Simulation summary

Formula; Space group; Case; Theory; Remark; Result
rock-salt CaO; Fm-3m; -3.6% biaxial strain in the (110) plane; PBEsol; -; "hole effective mass m_h* harmonically averaged over directions 0.814 m_e; ΔE vs. the undeformed cell 29.91 meV/atom; average in-plane stress (tensile positive) -10.01 GPa"
SiCl3; R-3, no. 148; -2.4% (0001) biaxial strain; optB88-vdW; -; "hole effective mass m_h* harmonically averaged over directions 2.027 m_e; ΔE vs. the undeformed cell 4.117 meV/atom; average in-plane stress (tensile positive) -1.111 GPa"
C6H16O14; P-1; -1.5% biaxial strain in the (001) plane; r2SCAN+D3(BJ); -; "hole effective mass m_h* harmonically averaged over directions 1.764 m_e; average in-plane stress (tensile positive) -1.183 GPa"
Kr; Fm-3m, no. 225; at 4.5 gigapascals; optB86b-vdW; doubtful; hole effective mass m_h* harmonically averaged over directions 1.075 m_e
Sn4H8N2S2; C2/c; -; r²SCAN; -; hole effective mass m_h* harmonically averaged over directions 2.461 m_e
MoWO6; P4mm; -2.4% uniaxial strain along [110], other dimensions held; rev-vdW-DF2; doubtful: the gap is so narrow that the bands may be inverted; hole effective mass m_h* harmonically averaged over directions 1.929 m_e
AlGaS2Se; Cmc2_1, no. 36; +1.6% (010) biaxial strain; r2SCAN+D3(BJ); -; "hole effective mass m_h* harmonically averaged over directions 0.684 m_e; ΔE vs. the undeformed cell 5.331 meV/atom; average in-plane stress (tensile positive) 2.637 GPa"
Sr4Ca2SnGeS8; C2/m; -; r²SCAN; -; hole effective mass m_h* harmonically averaged over directions 0.735 m_e
C6H3I3; P212121; -; mTASK; -; hole effective mass m_h* harmonically averaged over directions 2.382 m_e
Sn3Br4I2; P-3m1, no. 164; biaxially strained by +2% in the (0001) plane, cell otherwise fixed; r²SCAN; -; hole effective mass m_h* harmonically averaged over directions 1.206 m_e
Ba4BiTe2Br; I4/mmm, no. 139; -; MS-B86bl; -; hole effective mass m_h* harmonically averaged over directions 0.391 m_e
Cu6V2S4TeSe3; Cm, no. 8; -; PBEsol; -; hole effective mass m_h* harmonically averaged over directions 0.523 m_e
SrZrN2; I-42d, no. 122; at 3 gigapascals; r2SCAN-L; -; hole effective mass m_h* harmonically averaged over directions 1.109 m_e
C4H10NO5Re; Pca2_1, no. 29; -; r²SCAN; doubtful; hole effective mass m_h* harmonically averaged over directions 8.633 m_e
Cs3NaPd2H4; Amm2, no. 38; -; r²SCAN; doubtful; hole effective mass m_h* harmonically averaged over directions 1.565 m_e
CaSn2S3; I4/mmm; -; WC; doubtful: the gap is so narrow that the bands may be inverted; hole effective mass m_h* harmonically averaged over directions 0.069 m_e
Si2CN4; Aea2, no. 41; +1% uniaxial deformation along [010]; HSE06; doubtful; hole effective mass m_h* harmonically averaged over directions 1.969 m_e
BaLa2O4; Cmcm, no. 63; +1.5% [100] uniaxial strain, lateral dimensions fixed; r²SCAN; doubtful; hole effective mass m_h* harmonically averaged over directions 1.801 m_e
CoGa2SSe3; P1, no. 1; -; mBJ; not the ground state; "hole effective mass m_h* harmonically averaged over directions 0.571 m_e; largest atomic spin magnetic moment 2.573 Bohr magnetons"
ScSeS; P-1; -; PBEsol; doubtful: the gap is so narrow that the bands may be inverted; hole effective mass m_h* harmonically averaged over directions 0.164 m_e
Au3NbS3Se; R3m, no. 160; constrained to the Ag3NbS3Se lattice; mTASK; -; hole effective mass m_h* harmonically averaged over directions 0.573 m_e
KNaZnCdSbP; P3m1, no. 156; -; mTASK; -; hole effective mass m_h* harmonically averaged over directions 0.167 m_e
Na2TlInBr4; Imma, no. 74; -; LDA; -; hole effective mass m_h* harmonically averaged over directions 1.865 m_e
Ba2La2O5; P2_1/c, no. 14; -; SCAN; doubtful; hole effective mass m_h* harmonically averaged over directions 3.954 m_e